At the r²SCAN+rVV10 level, KBaPSe₄ in Pnma, no. 62 shows a magnetic moment per atom of 0.00 μ_B/atom.
According to linear response in r²SCAN, Sc₈N₅ in R3̄m, no. 166 (spin-orbit: if heavy) has an electron-phonon mass enhancement parameter λ of 0.28.
According to Boltzmann equation in r²SCAN+rVV10, bismuth oxysulfide in Pnnm, no. 58 has a wave-like tunneling fraction of the lattice thermal conductivity at 300 K from the Boltzmann transport equation with r2SCAN of 16.60 %, a ratio of largest to smallest principal lattice thermal conductivity at 300 K from the phonon Boltzmann equation at the r²SCAN level of 1.90, a smallest eigenvalue of the κL tensor at 300 K (r2SCAN-BTE) of 1.20 W/m-K, a mean relative phonon linewidth at 300 K (BTE, r2SCAN) of 6.44 % and an isotropic average of the lattice thermal conductivity tensor at 300 K (Boltzmann transport, r2SCAN meta-GGA) of 1.89 W/m-K.
According to G0W0@r²SCAN, A-site-ordered perovskite SrCu₃Sn₄O₁₂ (start: r²SCAN) has a G₀W₀(r²SCAN) bandgap of 2.95 eV, a spin-conserving Eg^dir (G0W0/r²SCAN) of 2.95 eV, a spin splitting of the conduction band edge (r2SCAN+G0W0) of 0.08 eV and a valence band edge spin splitting (G0W0 on r2SCAN) of 0.46 eV.